Calculated properties

Na2BaTa2O7 (sodium barium tantalum oxide) (space group I4/mmm) by DFT (r2SCAN) -> formation energy from the elements -2.94 eV/atom
LiIrSn4 intermetallic (space group I4/mcm) by DFT (r2SCAN) -> formation energy from the elements -0.28 eV/atom
Fe2Te4O11 (space group P21/c) by r2SCAN+U -> formation energy from the elements -1.32 eV/atom
VIr3 intermetallic (space group P63/mmc) by DFT (r2SCAN) -> formation energy from the elements -0.55 eV/atom
Y5PTe4 (space group I4/mmm) by r2SCAN+rVV10 -> formation energy from the elements -1.64 eV/atom
C10H12Cl2N2Si (space group C2/c) by r2SCAN+rVV10 -> formation energy from the elements -0.17 eV/atom
TaPd3Pt4 intermetallic (space group I4/mmm) by DFT (r2SCAN) -> formation energy from the elements -0.44 eV/atom
Sc3ZnO (scandium zinc oxide) (space group P63/m) by DFT (r2SCAN) -> formation energy from the elements -1.45 eV/atom